{"compound": "α-cristobalite SiO₂(101) (Si-H coverage 4.9 nm⁻²)", "system": "reaction Si-H* + RuCp2 → Si-Ru(C5H5)* + CpH (RuCp2 = bis(cyclopentadienyl)ruthenium), 1.63 nm² cell, gas at 10 Pa", "method": "transition-state theory on r²SCAN+rVV10", "remark": "this method missed its lab check on sticking probabilities", "Arrhenius activation energy Ea with the adsorbed state as initial state, T = 250 °C [eV]": 2.38, "log10 of the frequency factor for reaction of the adsorbed molecule in s⁻¹ at 250 °C": 13.5, "log10[k(250 °C)/s⁻¹] for the adsorbed precursor state reacting": -9.4, "log10 of the reverse rate constant in s⁻¹ at 250 °C": 11.4, "log10 of the reactive sticking coefficient at 250 °C": -22.9}
{"compound": "bare TiN(100) surface", "system": "reaction Ru(chd)(CO)3 → Ru(chd)(CO)2* + CO* (Ru(chd)(CO)3 = tricarbonyl(1,3-cyclohexadiene)ruthenium) at a full inhibitor layer of trimethoxy(propyl)silane (bound by Si(nPr)(OMe)3 → SiC5H13O2* + CH3O*; 1.7 per nm²), less one molecule per cell,, 1.78 nm² cell, gas at 10 Pa", "method": "transition-state theory on r²SCAN+rVV10", "remark": "not checked against measurements; with estimated vibrations", "Arrhenius activation energy Ea with the adsorbed state as initial state, T = 250 °C [eV]": 0.75, "log10 of the frequency factor for reaction of the adsorbed molecule in s⁻¹ at 250 °C": 13.1, "log10[k(250 °C)/s⁻¹] for the adsorbed precursor state reacting": 5.9, "log10 of the reverse rate constant in s⁻¹ at 250 °C": 8.1, "log10 of the forward turnover frequency in s⁻¹ at 250 °C, neglecting the reverse reaction": 0.7}
{"compound": "amorphous HfO₂ film surface with an areal OH density of 6.7/nm²", "system": "reaction O-H* + Hf(NMe2)4 → O-Hf(NMe2)3* + HNMe2 (Hf(NMe2)4 = tetrakis(dimethylamido)hafnium) at a full inhibitor layer of FC6H4NH2 (bound by FC6H4NH2 + OH* → C6H5NF* + H2O; 3.3 per nm²), less one molecule per cell,, 1.19 nm² cell, gas at 10 Pa", "method": "transition-state theory on rev-vdW-DF2//r²SCAN+rVV10", "remark": "not checked against measurements; one patch of a glass that a learned potential made; with estimated vibrations", "Arrhenius activation energy Ea with the adsorbed state as initial state, T = 250 °C [eV]": 0.62, "log10[k(250 °C)/s⁻¹] for the adsorbed precursor state reacting": 3.2, "log10 of the reverse rate constant in s⁻¹ at 250 °C": 7.2, "log10 of the reactive sticking coefficient at 250 °C": -8.2}